Computed values

LDA predicts that a NiAs-type chromium monotelluride(10$\bar{1}$0) slab (10.5 Å slab) has a work function Φ of 4.7 eV. PBE gives the point defect Br$_{\mathrm{S}}^{×}$ (site 2 of 2) in a sheet of CoCrS$_2$Br$_2$ (36-atom supercell) a work function Φ of 5.4 eV. PBEsol gives the point defect S$_{\mathrm{Cl}}$ in a sheet of YCl (yttrium monochloride) (S doping level: 12.5%) (remark: doubtful) a work function Φ of 4.3 eV. PBEsol predicts that a CoNiAl$_2$(1 0 0) slab (space group Pmma) (8.1 Å slab) has a work function Φ of 4.9 eV. PBEsol predicts that a (001) film of TiGeSi (slab thickness of about 9 Å, indexed in the ordered cell, Ge atoms nearest the surface replaced with V) has a work function Φ of 4.4 eV. PBE predicts that the (1 0 0) face of MoAs$_2$ (molybdenum diarsenide) (space group C2/m) (11.9 Å slab) has a work function Φ of 4.5 eV. r2SCAN predicts that a NiCu$_5$(0 1 0) slab (space group C2/m) (15.1 Å slab) has a work function Φ of 4.4 eV. optB88-vdW gives a Hf$_2$Ti$_2$CN$_3$(11$\bar{2}$0) slab (space group R$\bar{3}$m) (4.7 Å slab) a work function Φ of 3.8 eV. WC predicts that a TiTaSi$_4$(1 1 0) slab (space group C2/m) (10.3 Å slab) has a work function Φ of 3.4 eV. LDA gives the (1 1 0) face of NbP (niobium phosphide) (space group I4$_1$md) (8.2 Å slab) a work function Φ of 4.2 eV. PBEsol gives a NbWO$_4$(1 0 0) slab (space group P$\bar{4}$2$_1$m) (4.9 Å slab) a work function Φ of 4.6 eV. PBE gives a (11-20) film of CoPd (ca. 8 Å thick, outermost palladium exchanged for platinum) a work function Φ of 5.0 eV. PBEsol gives a W$_2$Mo(0 1 0) slab (space group Cmmm) (9.5 Å slab) a work function Φ of 4.1 eV. PBE predicts that a Ta$_2$WMo$_2$(1 0 0) slab (space group C2/m) (6.5 Å slab) has a work function Φ of 4.0 eV. PBE gives a CrMnB$_8$(1 0 0) slab (space group C2/m) (8.1 Å slab) a work function Φ of 5.4 eV. PBE gives the (110) surface of ScTaGe4 (space group F222) (8.9 Å film) a work function Φ of 3.8 eV. PBEsol gives a cubic scandium dodecaboride(0 0 1) slab (11.1 Å slab) a work function Φ of 5.5 eV. PBEsol predicts that a TiMo$_3$N$_2$(0 1 0) slab (space group Imm2) (4.2 Å slab) has a work function Φ of 4.0 eV. PBEsol gives a Pt$_2$GeSi(1 0 0) slab (space group Pmma) (7.4 Å slab) (remark: doubtful) a work function Φ of 5.0 eV. Experimentally, NiSi2 (Fm-3m) has a work function of 5.03 eV. PBE gives a fluorite-type nickel disilicide(1 1 1) slab (6.2 Å slab) a work function Φ of 4.5 eV. LDA predicts that a (001) film of WGeSi (~12 Å thick ({101} of the parent tetragonal lattice), outermost Ge replaced by Ti) has a work function Φ of 3.6 eV. r2SCAN gives a Hf$_3$Sb$_2$S$_3$(10$\bar{1}$1) slab (space group P$\bar{6}$2m) (10.0 Å slab) a work function Φ of 5.2 eV. LDA gives a CoNi$_2$Al$_3$(1 1 0) slab (space group P4/mmm) (8.0 Å slab) a work function Φ of 4.9 eV. PBEsol gives a BaMn$_2$P$_2$(1 0 1) slab (space group I4/mmm) (3.6 Å slab) a work function Φ of 4.0 eV. PBE gives a W$_2$Mo$_5$(1 1 0) slab (space group C2/m) (8.7 Å slab) a work function Φ of 4.4 eV. PW91 gives a TiZrC$_2$(1 1 0) slab (space group P4/mmm) (11.4 Å slab) a work function Φ of 4.0 eV. PBE gives a (010) film of CoCuSi$_2$ (~11 Å thick, indexed on the ordered crystal's axes) a work function Φ of 4.1 eV. PBEsol gives a (100) film of WMoGe$_2$Si$_2$ (slab thickness of about 8 Å, indexed in the ordered cell, Ge atoms nearest the surface replaced with Sn) a work function Φ of 4.5 eV. PBE predicts that a W$_2$MoSi$_6$(0 0 1) slab (space group Immm) (9.7 Å slab) has a work function Φ of 4.9 eV. PBEsol predicts that a TiW(0 1 0) slab (space group Cmmm) (13.7 Å slab) has a work function Φ of 4.1 eV. r2SCAN predicts that a (0001) film of Co (cobalt) (ca. 14 Å thick, outermost cobalt exchanged for nickel) has a work function Φ of 4.7 eV. PBE predicts that a TaNbSb$_2$(0 1 0) slab (space group Imm2) (9.3 Å slab) has a work function Φ of 4.7 eV.